Sc2HfN3 [P-3m1] was studied in GGA-PBEsol, where its phonon contribution to the resistivity at T = 300 K along the best-conducting axis, including spin-orbit effects equals 11.47 micro-ohm cm, its maximum-to-minimum directional resistivity ratio including the spin-orbit interaction equals 1.36, its Ziman electron-phonon resistivity at 77 K with SOC equals 0.71 micro-ohm cm, its temperature coefficient of resistivity (TCR) due to electron-phonon scattering at 300 K, including spin-orbit interaction equals 0.496 % per K, its Drude relaxation time at 300 K with spin-orbit coupling equals 13.4 fs and its ħω_p (PBEsol+SOC) equals 5.40 eV.
Ta2Si [I4/mcm] was studied in GGA-PBEsol, where its phonon contribution to the resistivity at T = 300 K along the best-conducting axis, including spin-orbit effects equals 30.34 micro-ohm cm, its maximum-to-minimum directional resistivity ratio including the spin-orbit interaction equals 1.55, its Ziman electron-phonon resistivity at 77 K with SOC equals 6.67 micro-ohm cm, its temperature coefficient of resistivity (TCR) due to electron-phonon scattering at 300 K, including spin-orbit interaction equals 0.362 % per K, its Drude relaxation time at 300 K with spin-orbit coupling equals 16.2 fs and its ħω_p (PBEsol+SOC) equals 2.76 eV.